Formula, Symmetry, Method, Reflectance (450 nm) [%], Reflectance (550 nm) [%], Reflectance (633 nm) [%], Reflectance (650 nm) [%]
ZnNiY4, "F-43m, no. 216", r2SCAN meta-GGA, 58, 57, 55, 54
NiCaC2, "Amm2, no. 38", r2SCAN meta-GGA, 34, 40, 42, 42
Mg4LaSr, "F-43m, no. 216", r2SCAN meta-GGA, 44, 66, 76, 75
Ir5MoNb4, "P4/mmm, no. 123", r2SCAN meta-GGA, 60, 59, 54, 53
RuMg5, "C2/m, no. 12", r2SCAN meta-GGA, 64, 56, 53, 53
TaCu5Au4, P4/mmm, r2SCAN meta-GGA, 53, 61, 60, 61
CuNi2Co, "P4/mmm, no. 123", r2SCAN meta-GGA, 59, 66, 72, 72
Y6PN2S2, "C2/m, no. 12", r2SCAN meta-GGA, 24, 29, 41, 42
Al3Zn2Hf, "Cmmm, no. 65", r2SCAN meta-GGA, 62, 60, 59, 59
Cu2NiLa2, "C2/m, no. 12", r2SCAN meta-GGA, 53, 56, 60, 60
Zn2Pd6Si, "P-62m, no. 189", r2SCAN meta-GGA, 51, 61, 65, 65
LaCuZn11, C2/m, r2SCAN meta-GGA, 71, 71, 68, 68
Al3Mo2V2, "R-3m, no. 166", r2SCAN meta-GGA, 53, 60, 56, 56
TiCu2Te3, "C2/m, no. 12", r2SCAN meta-GGA, 41, 41, 43, 43
BiY4AsTe2, "P2/m, no. 10", r²SCAN+rVV10, 31, 29, 26, 25
AgCu3Pd2, "P4/mmm, no. 123", r2SCAN meta-GGA, 55, 62, 65, 65
Zn3Cu2La2, "C2/m, no. 12", r2SCAN meta-GGA, 63, 66, 64, 65
Al2Zn15Ca2, "R-3m, no. 166", r2SCAN meta-GGA, 74, 72, 68, 67
CuSeS, "Pmn21, no. 31", r2SCAN meta-GGA, 31, 21, 20, 24
Ga2PdNiLa, "P4/nmm, no. 129", r2SCAN meta-GGA, 49, 56, 60, 60
4H hexagonal perovskite RhBaO3, -, r2SCAN meta-GGA, 18, 23, 21, 20
Fe2Pt, P63/mmc, r2SCAN meta-GGA, 56, 56, 56, 57
AlTiFe2, "P4/mmm, no. 123", r2SCAN meta-GGA, 50, 50, 49, 50
Ir4NiY5, "P4/mmm, no. 123", r2SCAN meta-GGA, 32, 48, 61, 63
AgAu2Sn6, C2/m, r2SCAN meta-GGA, 72, 73, 72, 72
Sn3InPd4Sr2, "P-4m2, no. 115", r2SCAN meta-GGA, 45, 68, 73, 73
Ga2RhNiCo2Mn2, "P-4m2, no. 115", r2SCAN meta-GGA, 47, 53, 51, 50
Sn4Ag6Ba, "P-6m2, no. 187", r2SCAN meta-GGA, 55, 60, 67, 69
MnYb2S4, "Fd-3m, no. 227", r2SCAN meta-GGA, 18, 12, 14, 14
PtCuZn2, P4/mmm, r2SCAN meta-GGA, 44, 59, 77, 79
Pt3LaB, "P4mm, no. 99", r2SCAN meta-GGA, 54, 56, 62, 61
Al2Zn5Ca, "Immm, no. 71", r2SCAN meta-GGA, 66, 61, 57, 58